Calculated properties

formula & symmetry & system & method & remark & result \\
\hline
monoclinic AgCo$_{2}$Pd & P2/m, No. 10 & +1% uniaxial strain along [001] & EAM (force field) & - & mean atomic volume 13.8 Å^3/atom \\
PtSTe$_{3}$Ti & - & ultrathin sheet, -0.75% biaxial strain in its plane & PBEsol & doubtful & work function 4.40 eV \\
orthorhombic BFeNi & Ima2, No. 46 & at 8 GPa & PBEsol & - & mean atomic volume 8.4 Å^3/atom \\
monoclinic CrMgO$_{6}$Sr$_{3}$ & C2/c, No. 15 & - & r²SCAN & - & magnetic moment 0.18 μB per atom \\